compound  symmetry  method  computed energy gap [eV]
Rh2Be7  Cmcm  r²SCAN  0.00
tetragonal PaPt6In  P4/mmm, tetragonal  r²SCAN  0.00
tetragonal Y3IrS2  I4/mmm, tetragonal  HSE  0.00
orthorhombic La2Te  Cmcm, orthorhombic  HSE  0.00
monoclinic Pd8SnSi2  C2/m, monoclinic  HSE  0.00
LiHgPO4  P-421m  HSE  3.64
Sr3GeO  Imma  HSE  0.59
Mn4Pd15Au  P4/mmm  r²SCAN  0.00